Calculated properties

* thortveitite-type Sc2Ge2O7 (C2/m, #12), point defect Cu_Ge, substituted fraction x = 1/8: hybrid DFT (HSE06) length of lattice vector a 6.405 Å, lattice constant b 8.807 Å, unit-cell parameter c 4.961 Å, mean dopant–neighbour distance over the 4 closest atoms 1.809 Å, volume change per atom 0.038 %
* Ti7VCN7 (R3m, #160): DFT (r2SCAN) length of lattice vector a 2.991 Å, unit-cell parameter c 58.52 Å
* LiThNSe (R-3m, #166), point defect Pb_Li, substituted fraction x = 1/8: DFT (r2SCAN) length of lattice vector a 4.093 Å, unit-cell parameter c 33.20 Å, mean dopant–neighbour distance over the 7 closest atoms 2.995 Å, volume change per atom 5.015 %
* Pt6PdSn (P4/mmm, #123), point defect Cd_Sn, substituted fraction x = 1/4: DFT (r2SCAN) length of lattice vector a 3.977 Å, unit-cell parameter c 7.926 Å, mean dopant–neighbour distance over the 12 closest atoms 2.825 Å, volume change per atom -0.220 %
* HgZnS2 (P-4m2, #115), point defect Cd_Hg, substituted fraction x = 1/8: DFT (r2SCAN) length of lattice vector a 3.962 Å, unit-cell parameter c 5.742 Å, mean dopant–neighbour distance over the 4 closest atoms 2.530 Å, volume change per atom -0.132 %
* AgSbS2 (P-1, #2): DFT (PBEsol) length of lattice vector a 4.336 Å, lattice constant b 6.717 Å, unit-cell parameter c 13.06 Å
* CoPdZn6 (P4/mmm, #123): DFT (r2SCAN) length of lattice vector a 3.750 Å, unit-cell parameter c 7.476 Å
* Cu2CdSnSe3Te (P1, #1), point defect Bi_Sn, substituted fraction x = 1/5: DFT (r2SCAN) length of lattice vector a 5.960 Å, lattice constant b 5.960 Å, unit-cell parameter c 7.247 Å, mean dopant–neighbour distance over the 4 closest atoms 2.842 Å, volume change per atom 0.912 %
* Sr7Bi3O2 (I4/mmm, #139): DFT (r2SCAN) length of lattice vector a 5.033 Å, unit-cell parameter c 28.77 Å
* SrZnF4 (C2/c, #15), point defect Ba_Sr, substituted fraction x = 1/4: DFT (PBEsol) length of lattice vector a 7.774 Å, lattice constant b 11.81 Å, unit-cell parameter c 5.499 Å, mean dopant–neighbour distance over the 8 closest atoms 2.611 Å
* La4Bi3Te (I4/mmm, #139), point defect Pb_Bi (site 2 of 2), 16.7% Pb doping: DFT (r2SCAN) length of lattice vector a 6.624 Å, unit-cell parameter c 13.23 Å, mean dopant–neighbour distance over the 6 closest atoms 3.279 Å, volume change per atom 0.130 %
* epsilon-FeSi, point defect Rh_Fe, substituted fraction x = 1/32: DFT (r2SCAN) (remark: doubtful: the cells may be in different spin or electronic states, so their differences needn't come from the stated change) length of lattice vector a 4.453 Å, mean dopant–neighbour distance over the 13 closest atoms 2.608 Å, volume change per atom 3.441 %